First-principles data

Crystal & System & Functional & Remark & Result \\
\hline
layered hexagonal AlN alloyed with Zn and V (8.33% and 4.17% of the cation sublattice, respectively), flat layers imposed & no applied stress, one SQS realization with cell contents Al42Zn4V2N48 & r²SCAN+rVV10 & - & effective coordination of Al atoms 4.6; mean bond length around Al 1.942 Å; effective coordination of Zn atoms 4.7; mean bond length around Zn 2.066 Å; effective coordination of V atoms 4.1; mean bond length around V 1.869 Å \\
In-substituted Al0.75Sc0.25N in the zinc blende structure, with an In cation site fraction of 2.08% & no applied stress, one SQS realization with cell contents Al35Sc12InN48 & r²SCAN+rVV10 & - & effective coordination of Al atoms 4.0; mean bond length around Al 1.908 Å; effective coordination of Sc atoms 4.0; mean bond length around Sc 2.065 Å; effective coordination of In atoms 4.0; mean bond length around In 2.117 Å \\
HfO2 in the polar orthorhombic Pca2_1 structure with Al replacing 6.25% and Ce replacing 3.12% of the cations, charge-balanced by vacancies on 1.56% of the O sites & no applied stress, one SQS realization with cell contents Hf29Al2CeO63 & r²SCAN+rVV10 & - & effective coordination of Al atoms 5.7; mean bond length around Al 1.955 Å; effective coordination of Hf atoms 6.6; mean bond length around Hf 2.123 Å; effective coordination of Ce atoms 5.8; mean bond length around Ce 2.239 Å \\
B3-type AlN:Hf with cation-site occupancies of 18.8% Hf and 6.25% compensating vacancies & no applied stress, one SQS realization with cell contents Al36Hf9N48 & r²SCAN+rVV10 & - & effective coordination of Al atoms 4.0; mean bond length around Al 1.896 Å; effective coordination of Hf atoms 4.0; mean bond length around Hf 2.060 Å; effective coordination of N atoms 3.6; mean bond length around N 1.916 Å \\
layered hexagonal (held flat) AlN with In on 16.7% of the cation sites, with the dopants filling whole columns along c & stress-free, Al40In8N48 cell & r²SCAN+rVV10 & - & effective coordination of Al atoms 4.3; mean bond length around Al 1.948 Å; effective coordination of In atoms 5.0; mean bond length around In 2.148 Å; effective coordination of N atoms 4.3; mean bond length around N 1.973 Å \\
B1-phase AlN with Ga occupying 8.33% of cation sites & no applied stress, one SQS realization with cell contents Al44Ga4N48 & r²SCAN+rVV10 & - & effective coordination of Al atoms 6.0; mean bond length around Al 2.022 Å; effective coordination of Ga atoms 6.0; mean bond length around Ga 2.061 Å; effective coordination of N atoms 6.0; mean bond length around N 2.025 Å \\
layered hexagonal (held flat) AlN with Er on 50% of the cation sites & stress-free, one quasi-random Al24Er24N48 cell & r²SCAN+rVV10 & - & effective coordination of Al atoms 3.8; mean bond length around Al 1.965 Å; effective coordination of Er atoms 4.7; mean bond length around Er 2.260 Å; effective coordination of N atoms 3.7; mean bond length around N 2.070 Å \\
monoclinic (P21/c) ZrO2 with Al on 18.8% of the cation sites and compensating vacancies on 4.69% of the O sites & stress-free, one quasi-random Zr26Al6O61 cell & r²SCAN+rVV10 & - & effective coordination of Al atoms 4.7; mean bond length around Al 1.863 Å; effective coordination of Zr atoms 6.4; mean bond length around Zr 2.126 Å; effective coordination of O atoms 3.0; mean bond length around O 2.062 Å \\
Al0.83Sc0.17N (wurtzite), Ga content 33.3% of cation sites & no applied stress, one SQS realization with cell contents Al24Ga16Sc8N48 & r²SCAN+rVV10 & - & effective coordination of Al atoms 4.0; mean bond length around Al 1.898 Å; effective coordination of Ga atoms 4.0; mean bond length around Ga 1.953 Å; effective coordination of Sc atoms 4.0; mean bond length around Sc 2.067 Å \\
layered hexagonal phase of AlN with hafnium on 6.25% of the cation sites and a compensating cation-vacancy concentration of 2.08% of those sites, constrained to stay flat & no applied stress, one SQS realization with cell contents Al44Hf3N48 & r²SCAN+rVV10 & - & effective coordination of Al atoms 4.5; mean bond length around Al 1.944 Å; effective coordination of Hf atoms 4.9; mean bond length around Hf 2.065 Å; effective coordination of N atoms 4.4; mean bond length around N 1.951 Å \\
B1-phase AlN with B occupying 12.5% of cation sites & no applied stress, one SQS realization with cell contents Al42B6N48 & r²SCAN+rVV10 & - & effective coordination of Al atoms 5.6; mean bond length around Al 2.007 Å; effective coordination of B atoms 3.0; mean bond length around B 1.492 Å; effective coordination of N atoms 4.0; mean bond length around N 1.830 Å \\
Mg-doped rocksalt Al0.67Sc0.33N with 18.8% cation substitution and charge-compensating vacancies on 6.25% of the nitrogen sites & no applied stress, one SQS realization with cell contents Al23Sc16Mg9N45 & r²SCAN+rVV10 & - & effective coordination of Al atoms 5.2; mean bond length around Al 2.031 Å; effective coordination of Sc atoms 5.5; mean bond length around Sc 2.173 Å; effective coordination of Mg atoms 5.2; mean bond length around Mg 2.174 Å \\
LaAlO3 in its perovskite form & (110)-oriented film under +2% biaxial strain, space group C2/c & r²SCAN+rVV10 & not checked against measurements & Al-site ECoN 6; maximum displacement of aluminum atoms from their ideal sites 0.00 Å; maximum displacement of oxygen atoms from their ideal sites 0.20 Å \\
layered hexagonal (held flat) Ga0.75Sc0.25N with Al on 50% of the cation sites & stress-free, one quasi-random Al24Sc12Ga12N48 cell & r²SCAN+rVV10 & - & effective coordination of Al atoms 4.5; mean bond length around Al 1.963 Å; effective coordination of Ga atoms 4.4; mean bond length around Ga 2.005 Å; effective coordination of Sc atoms 4.8; mean bond length around Sc 2.112 Å \\
zinc blende AlN with Y on 25% of the cation sites & stress-free, one quasi-random Al36Y12N48 cell & r²SCAN+rVV10 & - & effective coordination of Al atoms 4.0; mean bond length around Al 1.917 Å; effective coordination of Y atoms 4.0; mean bond length around Y 2.212 Å; effective coordination of N atoms 3.5; mean bond length around N 1.945 Å \\
wurtzite-structure AlN containing 8.33 at.% calcium and 8.33 at.% hafnium relative to total cations & film orientation (0001), +2% biaxial strain, Al40Ca4Hf4N48 simulation cell, one quasi-random structure & r²SCAN+rVV10 & - & effective coordination of Al atoms 3.9; mean bond length around Al 1.917 Å; effective coordination of Ca atoms 4.1; mean bond length around Ca 2.275 Å; effective coordination of Hf atoms 4.1; mean bond length around Hf 2.068 Å \\
AlN, layered hexagonal, buckling suppressed by constraint, Y dopant on 8.33% of cation sites & no applied stress, one SQS realization with cell contents Al44Y4N48 & r²SCAN+rVV10 & - & effective coordination of Al atoms 4.5; mean bond length around Al 1.954 Å; effective coordination of Y atoms 4.9; mean bond length around Y 2.203 Å; effective coordination of N atoms 4.4; mean bond length around N 1.964 Å \\
antipolar orthorhombic (Pbca) HfO2 with Al on 6.25% of the cation sites and compensating vacancies on 1.56% of the O sites & clamped to the polar phase's (111) plane at -2% biaxial strain, in its own lowest orientation, one quasi-random Hf30Al2O63 cell & r²SCAN+rVV10 & - & effective coordination of Al atoms 5.8; mean bond length around Al 1.954 Å; effective coordination of Hf atoms 6.7; mean bond length around Hf 2.113 Å; effective coordination of O atoms 3.4; mean bond length around O 2.100 Å \\
Al0.75Sc0.25N, layered hexagonal, buckling suppressed by constraint, Ga dopant on 16.7% of cation sites & film constrained in plane to the (0001) net of the wurtzite phase, equibiaxial strain 0%, alloy modeled by one Al28Sc12Ga8N48 SQS & r²SCAN+rVV10 & - & effective coordination of Al atoms 3.4; mean bond length around Al 1.840 Å; effective coordination of Ga atoms 3.3; mean bond length around Ga 1.865 Å; effective coordination of Sc atoms 4.3; mean bond length around Sc 2.037 Å \\
Gd-substituted AlN in the zinc blende structure, with a Gd cation site fraction of 16.7% & no applied stress, one SQS realization with cell contents Al40Gd8N48 & r²SCAN+rVV10 & - & effective coordination of Al atoms 4.0; mean bond length around Al 1.910 Å; effective coordination of Gd atoms 4.0; mean bond length around Gd 2.232 Å; effective coordination of N atoms 3.6; mean bond length around N 1.925 Å \\
AlN, layered hexagonal, buckling suppressed by constraint, Lu dopant on 8.33% of cation sites & film constrained in plane to the (0001) net of the wurtzite phase, equibiaxial strain -1%, alloy modeled by one Al44Lu4N48 SQS & r²SCAN+rVV10 & - & effective coordination of Al atoms 3.3; mean bond length around Al 1.803 Å; effective coordination of Lu atoms 4.3; mean bond length around Lu 2.082 Å; effective coordination of N atoms 3.2; mean bond length around N 1.810 Å \\
Al0.67Sc0.33N (wurtzite), B content 16.7% of cation sites & film orientation (0001), -2% biaxial strain, Al24Sc16B8N48 simulation cell, one quasi-random structure & r²SCAN+rVV10 & - & effective coordination of Al atoms 4.0; mean bond length around Al 1.884 Å; effective coordination of Sc atoms 4.0; mean bond length around Sc 2.074 Å; effective coordination of B atoms 3.2; mean bond length around B 1.533 Å \\
Sc-substituted AlN in the zinc blende structure, with a Sc cation site fraction of 20.8% & no applied stress, one SQS realization with cell contents Al38Sc10N48 & r²SCAN+rVV10 & - & effective coordination of Al atoms 4.0; mean bond length around Al 1.904 Å; effective coordination of Sc atoms 4.0; mean bond length around Sc 2.062 Å; effective coordination of N atoms 3.9; mean bond length around N 1.926 Å \\
AlN (wurtzite), B content 16.7% of cation sites & film orientation (0001), +2% biaxial strain, Al40B8N48 simulation cell, one quasi-random structure & r²SCAN+rVV10 & - & effective coordination of Al atoms 4.0; mean bond length around Al 1.895 Å; effective coordination of B atoms 3.8; mean bond length around B 1.660 Å; effective coordination of N atoms 3.6; mean bond length around N 1.831 Å \\
Al0.75Sc0.25N (wurtzite), Y content 16.7% of cation sites & no applied stress, one SQS realization with cell contents Al28Sc12Y8N48 & r²SCAN+rVV10 & - & effective coordination of Al atoms 3.9; mean bond length around Al 1.917 Å; effective coordination of Y atoms 4.1; mean bond length around Y 2.218 Å; effective coordination of Sc atoms 4.0; mean bond length around Sc 2.096 Å \\
cubic (zinc blende) Al0.67Sc0.33N with 2.08% cation substitution by Mg and 2.08% anion substitution by O & no applied stress, one SQS realization with cell contents Al31Sc16MgN47O & r²SCAN+rVV10 & - & effective coordination of Al atoms 4.0; mean bond length around Al 1.910 Å; effective coordination of Sc atoms 4.0; mean bond length around Sc 2.071 Å; effective coordination of Mg atoms 4.0; mean bond length around Mg 2.041 Å \\
Al0.67Sc0.33N, layered hexagonal, buckling suppressed by constraint, Y dopant on 8.33% of cation sites & film constrained in plane to the (0001) net of the wurtzite phase, equibiaxial strain 0%, alloy modeled by one Al28Sc16Y4N48 SQS & r²SCAN+rVV10 & - & effective coordination of Al atoms 3.5; mean bond length around Al 1.874 Å; effective coordination of Sc atoms 4.3; mean bond length around Sc 2.055 Å; effective coordination of Y atoms 4.5; mean bond length around Y 2.176 Å \\
wurtzite AlN with In on 8.33% of the cation sites & (0001) film at +2% biaxial strain, one quasi-random Al44In4N48 cell & r²SCAN+rVV10 & - & effective coordination of Al atoms 4.0; mean bond length around Al 1.914 Å; effective coordination of In atoms 4.0; mean bond length around In 2.127 Å; effective coordination of N atoms 3.9; mean bond length around N 1.922 Å \\
wurtzite-structure AlN containing 4.17 at.% magnesium and 4.17 at.% tin relative to total cations & no applied stress, one SQS realization with cell contents Al44Mg2Sn2N48 & r²SCAN+rVV10 & - & effective coordination of Al atoms 4.0; mean bond length around Al 1.892 Å; effective coordination of Mg atoms 4.0; mean bond length around Mg 2.036 Å; effective coordination of Sn atoms 4.0; mean bond length around Sn 2.039 Å \\
layered hexagonal Al0.67Sc0.33N kept flat, O substituting on 6.25% of the anion sites, with vacancies on 2.08% of the cation sites compensating & no applied stress, one SQS realization with cell contents Al31Sc16N45O3 & r²SCAN+rVV10 & - & effective coordination of Al atoms 4.5; mean bond length around Al 1.969 Å; effective coordination of Sc atoms 4.8; mean bond length around Sc 2.102 Å; effective coordination of N atoms 4.5; mean bond length around N 2.009 Å \\
layered hexagonal (held flat) Al0.67Sc0.33N with La on 8.33% of the cation sites & clamped to the wurtzite phase's (0001) plane at -1% biaxial strain, one quasi-random Al28Sc16La4N48 cell & r²SCAN+rVV10 & - & effective coordination of Al atoms 3.4; mean bond length around Al 1.850 Å; effective coordination of Sc atoms 4.0; mean bond length around Sc 2.046 Å; effective coordination of La atoms 4.3; mean bond length around La 2.290 Å \\
wurtzite AlN:Zr with 12.5% cation-site substitution and 4.17% of cation sites vacant for charge compensation & no applied stress, one SQS realization with cell contents Al40Zr6N48 & r²SCAN+rVV10 & - & effective coordination of Al atoms 4.0; mean bond length around Al 1.896 Å; effective coordination of Zr atoms 4.1; mean bond length around Zr 2.071 Å; effective coordination of N atoms 3.7; mean bond length around N 1.909 Å \\